crystal & space group & system & functional & remark & result \\
\hline
hydroxyl-terminated monoclinic HfO$_{2}$($\bar{1}$11) with 2.3 terminal and 2.3 bridged OH per nm² & - & band of the symmetric Mo-F stretch of F bonded to Mo (one mode per cell) at the reacting site after the step O-H* + MoF6 → O-MoF5* + HF, 1.3 nm² cell & DFT-PBEsol & other bonds also changed, which the equation doesn't show; the product may have lower forms & mean bond distance of the stretching bonds 1.843 Å \\
otherwise H-terminated Si(110) & - & reaction SiH3Cl(g) → SiH3* + Cl* (dissociative adsorption) at two top atoms that face each other across a trough (bare Si and bare Si), 1.25 nm² cell & transition-state theory on HSE06-D3(BJ)//r²SCAN+rVV10 & r2SCAN+rVV10 missed its lab check on barriers & common logarithm of the barrier-crossing frequency per free site, in s⁻¹, from the gas at 1 Torr and 400 °C 1.5; common logarithm of the barrier-crossing frequency per free site, in s⁻¹, from the gas at 1 Torr and 600 °C 1.9; common logarithm of the barrier-crossing frequency per free site, in s⁻¹, from the gas at 1 Torr and 800 °C 2.1; common logarithm of the barrier-crossing frequency per free site, in s⁻¹, from the gas at 1 Torr and 1000 °C 2.4; log10 of the surface reaction rate constant in s⁻¹, starting from the adsorbed state, at 400 °C 8.7; log10 of the surface reaction rate constant in s⁻¹, starting from the adsorbed state, at 600 °C 9.5 \\
alpha-quartz silica & P3$_{2}$21, No. 154 & $\mathrm{Al_{Si}}$-$\mathrm{F_{i}}$ pair, in its lowest form at each charge & DD-r²SCAN & the pair may not be bound; not checked against measurements & (-1/-2) double acceptor level above the valence band 5.28 eV; pressure coefficient of ε(-1/-2) − E$_{V}$ 21 meV/GPa; d(E$_{C}$ − E$_{T}$)/dp, -1/-2 level 108 meV/GPa \\
P42/nmc tetragonal ZrO$_{2}$, La on 6.25% of cation sites, compensating O vacancies on 1.56% of O sites & - & clamped to the polar phase's (001) plane at -3% biaxial strain, in its own lowest orientation, one quasi-random Zr30La2O63 cell & DFT (LDA) & the same calculation in r2SCAN+rVV10 missed its lab check & energy above the polar Pca2_1 film -42.7 meV per formula unit \\
SiO2 on Si(001) (model 3) & - & Si atom (bonded to 3 Si at 2.32 to 2.36 Å; 2.1 Å from the defect's centre; 4.6 Å into the Si from the interface) at a Si vacancy (charge -2; 3.4 Å into the Si from the interface) in a stack & PBEsol ΔSCF on HSE06 geometries & atoms' shifts narrowly missed their lab check; one small model of the interface; the frozen core made Si's shifts 12% too large in test molecules & final-state shift ΔE$_{FS}$(Si 2p) from the mean line inside defect-free Si -0.17 eV \\
indium gallium oxide (amorphous, 3 In per 1 Ga) & - & In atom (neighbours O at 2.09, 2.10, 2.12 and 2.14 Å; nearest metal Ga at 3.00 Å; 2.56 Å from the defect) at an O vacancy with one H 3.9 Å away (charge 0; as H on metal; the missing O was bonded to 1 In and 2 Ga; the metals nearest to the vacant site are Ga at 1.4 Å, In at 2.2 Å, In at 2.5 Å, In at 2.6 Å and In at 3.6 Å) & HSE06 on r²SCAN geometries & a learned potential made the glass; this form is never the stable one in HSE06 & s-like net spin within the atom's PAW radius 0.010 electrons; p-orbital spin population in the atom's PAW sphere 0.013 electrons; n$_{d}$↑ − n$_{d}$↓ in the atom's PAW sphere 0.007 electrons \\
uncovered (110) face of molybdenum & - & Cl atom (bonded to W, and to 2 Mo of the surface) of intact adsorbed WOCl4, coverage 0.89 per nm² & PBEsol ΔSCF on r²SCAN+rVV10 geometries & its lab check passed, but had no case like this; partly dissociated, with a bond stretched by over 18%; at best metastable, as a reacted form is lower & Cl 2p3/2 core-level binding energy relative to E$_{F}$ (calibrated against one experimental peak) 199.18 eV \\
Hf$_{0.5}$Zr$_{0.5}$O$_{2}$ on Si(001) with an interfacial SiO$_{2}$ layer & - & interstitial H (charge -1; 1.6 Å into the amorphous Hf0.5Zr0.5O2 from the SiO2/Hf0.5Zr0.5O2 interface nearest the channel's lower face; nearest its centre are H at 0.0 Å, Hf at 1.8 Å and O at 2.4 Å) in a stack & PBEsol on HSE06 geometries & atoms' shifts narrowly missed their lab check; one small model of the interface; includes a wider rearrangement of the stack & defect-induced Hf 4f core-level binding-energy shift without final-state effects, for an individual atom 1.8 Å from the defect centre -0.49 eV; change in O 1s binding energy on introducing the defect (initial-state model, single atom, lower in value of 2 kinds of site 2.4 Å from the defect centre) -0.15 eV; defect-induced chemical shift of the oxygen 1s binding energy (initial state, one atom, higher-valued of 2 environments at 2.4 Å from the defect centre) -0.01 eV; defect-induced Si 2p core-level binding-energy shift without final-state effects, for an individual atom 2.5 Å from the defect centre -0.09 eV; change in O 1s binding energy on introducing the defect (initial-state model, single atom, lower in value of 2 kinds of site 2.5 Å from the defect centre) -0.69 eV; defect-induced chemical shift of the oxygen 1s binding energy (initial state, one atom, higher-valued of 2 environments at 2.5 Å from the defect centre) -0.18 eV \\
gas-phase protolysis Rh(CH2CHCH2)3 + CH3C(O)OH → Rh(CH2CHCH2)2(CH3C(O)O) + CH3CHCH2 & - & - & PBE0-D3(BJ)//ωB97X-D3(BJ) & the same calculation in ωB97M-V missed its lab check on transition metals' reaction enthalpies & enthalpy of reaction at 298 K -32.0 kJ mol⁻¹ \\
ferromagnetic Ni(100) with one Ni atom at a depth of 1.7 Å replaced by Ag & - & - & BEEF-vdW on rescaled rev-vdW-DF2 geometries & the same calculation in rev-vdW-DF2 missed its lab check on pure metals & Ag-on-Ni substitutional formation energy E$_{form}$ with chemical potentials from the elemental solids (Ni ferromagnetic) 1.27 eV; E$_{seg}$ (vs. equivalent site 5.2 Å deep, negative when this site is preferred) 0.10 eV \\
alpha-Al2O3 & R-3c & Mg on Al's site next to Mg on Al's site, in its lowest form at each charge & HSEsol & not checked against measurements & Ω$_{rel}$ at q = 0 9.8 Å³ \\
aqueous Si(CH$_{3}$)$_{2}$(NH$_{2}$)-NHSiH$_{3}$ + H$_{2}$F$_{3}$⁻ reaction (Si–N cleavage, SiCN cluster model) & - & 3 further explicit waters, etchant at 1 mol/L, an alternative to the lowest path found, associative path & ωB97M-V/SMD//B3LYP-D4 & this method missed its lab check; ωB97M-V's Si-N barriers are far below those from measured etch rates & effective activation Gibbs energy at 25 °C (maximum rise above the lowest preceding minimum, reactants included) 55.8 kJ mol⁻¹ \\